- KCuRuF6 (space group C2): r2SCAN V/N 15.9 Å³ per atom
- YSc2Al6 (space group P6/mmm, no. 191): r2SCAN V/N 19.1 Å³ per atom